Compound, Symmetry, System, Functional, Remark, Result
tetragonal Cd4SSe2Te, I-4m2, -, r2SCAN meta-GGA, -, "near-Fermi-level density of states (DOS, window half-width ≈ 0.2 eV) 0.204 states/eV per atom"
tetragonal FePdMg2N, P4/mmm, -, HSE06 hybrid DFT, -, "near-Fermi-level density of states (DOS, window half-width ≈ 0.2 eV) 0.117 states/eV per atom; spin polarisation near the Fermi level -51.63 %; max. atomic spin moment m_s 2.941 μ_B"
tetragonal Mo8Cr, I4/mmm, under biaxial strain of -2% in the (001) plane, DFT (PBEsol), -, "near-Fermi-level density of states (DOS, window half-width ≈ 0.2 eV) 0.646 states/eV per atom; elastic strain energy 22.18 meV/atom; mean biaxial stress (tension positive) -12.01 GPa"
Sc3PtCu2Al3, P-62m, -, AM05, -, "near-Fermi-level density of states (DOS, window half-width ≈ 0.2 eV) 0.568 states/eV per atom"
orthorhombic NbRuO4, Cmmm, -, PBEsol+SOC, -, "near-Fermi-level density of states (DOS, window half-width ≈ 0.2 eV) 0.677 states/eV per atom"
tetragonal Be2SnPbBi4, I-4, -, HSE06 hybrid DFT, -, "near-Fermi-level density of states (DOS, window half-width ≈ 0.2 eV) 0.056 states/eV per atom"
delta-Pd2Al3, -, applied [0001]–[11-20] shear of +1.12%, DFT (PBEsol), -, "near-Fermi-level density of states (DOS, window half-width ≈ 0.2 eV) 0.231 states/eV per atom; elastic strain energy 0.408 meV/atom; shear stress τ 0.740 GPa"
BiTeSe3, P21/m, at 1.5 GPa, DFT (PBEsol), -, "near-Fermi-level density of states (DOS, window half-width ≈ 0.2 eV) 0.349 states/eV per atom"
Ta2Nb2VN5, P-6m2, +3% biaxial strain in the (0001) plane, SCAN, -, "near-Fermi-level density of states (DOS, window half-width ≈ 0.2 eV) 0.096 states/eV per atom"
tetragonal V2PdCu, P4/mmm, -, r2SCAN meta-GGA, -, "near-Fermi-level density of states (DOS, window half-width ≈ 0.2 eV) 0.872 states/eV per atom; ⟨v_F⟩ 3.252 10⁵ m/s; polycrystalline shear modulus in the Voigt-Reuss-Hill approximation 74.91 GPa; Young's modulus (Voigt–Reuss–Hill average) 199.8 GPa; stiffness matrix element C11 242.6 GPa; stiffness matrix element C12 205.3 GPa"
Sc2PdSi2, C2/m, "+2.4% uniaxial strain along [001], other dimensions held", HSE06 hybrid DFT, "doubtful: the average over energy may be far from the value at the Fermi level itself, and can even change the other way", "near-Fermi-level density of states (DOS, window half-width ≈ 0.2 eV) 0.559 states/eV per atom"
Fe2Sb3, R-3c, -, r2SCAN meta-GGA, -, "near-Fermi-level density of states (DOS, window half-width ≈ 0.2 eV) 0.674 states/eV per atom; spin polarisation near the Fermi level -27.13 %; max. atomic spin moment m_s 2.457 μ_B"
rhombohedral SrMg2Au2Al2, R-3m, -, r2SCAN meta-GGA, -, "near-Fermi-level density of states (DOS, window half-width ≈ 0.2 eV) 0.505 states/eV per atom"
tetragonal TaAsSe, P4/nmm, -, SCAN, -, "near-Fermi-level density of states (DOS, window half-width ≈ 0.2 eV) 0.655 states/eV per atom"
NiSi2, Fm-3m, -1.5% biaxial strain in the (001) plane, rSCAN, -, "near-Fermi-level density of states (DOS, window half-width ≈ 0.2 eV) 0.269 states/eV per atom; ⟨v_F⟩ 7.062 10⁵ m/s"
tetragonal W3Si2, P4/mbm, under biaxial strain of +2% in the (001) plane, r²SCAN-L, -, "near-Fermi-level density of states (DOS, window half-width ≈ 0.2 eV) 0.529 states/eV per atom"